DFT results

| Compound | Symmetry | Theory | Result |
|---|---|---|---|
| WCr2Rh9 | R3m | r²SCAN | states at the Fermi level 0.87 per eV per atom |
| CsTl₂TiBr₆ | C2/m, monoclinic | r2SCAN+U+rVV10 | mean electron mass 15.00 m_e |
| PbTh₂N₂ | I4/mmm, tetragonal | r²SCAN | resistivity times mean free path along worst axis 84.8 ×10⁻¹⁶ Ω m² |
| VCl₂·2H₂O | C2/m, monoclinic | r2SCAN+U+rVV10 | electron mass (at 24° from the normal to the ab plane) 1.2 m_e; electron mass (along [10−1]) 1.6 m_e; electron mass (along b) 23 m_e |
| LaCo4 | I4/mmm | r²SCAN | net moment 1.3 μB/atom |
| CeTcPH | P4/nmm, tetragonal | r²SCAN | permittivity at 633 nm (ε1) 1.9; permittivity at 633 nm (ε2) 15 |
| NiCo₃O₈ | Cmc2₁, orthorhombic | HSE | theoretical band gap 1.9 eV |
| Rb2Zn5As4 | Cmcm | r²SCAN | electrons per atom (filled shells, As 4p) 4.7; band centre from the valence band top (filled shells, As 4p) -2.54 eV |
| AgPd2(PO4)2 | Fddd | r²SCAN | energy of formation -1.5 eV/atom |
| Li₃Co₃MnO₈ | C2/m, monoclinic | r2SCAN+U shifted to the HSE06 gap | refractive index at long wavelengths 2.29; electronic permittivity 5.23; refractive index at 589 nm 2.40; birefringence at long wavelengths 0.297; birefringence at 589 nm 0.350; Abbe number 15 |
| Sc₃Zr₂Sb₃ | P6₃/mcm, hexagonal | r²SCAN | mean Bader charge (Sc) 1.33 e; mean Bader charge (Zr) 0.94 e; mean Bader charge (Sb) -1.96 e |
| Li₂AgPuBr₈ | P1̄, triclinic | r2SCAN+rVV10 | distance to the next valence band of its spin 0.42 eV |